At the GGA-PBEsol level, monoclinic CsKNH5 (Cm, monoclinic) (remark: doubtful: the cell and its end members may not have kept one structure) shows a mixing enthalpy with respect to Cm Cs2NH5 and Cm K2NH5 of 5.663 meV/atom.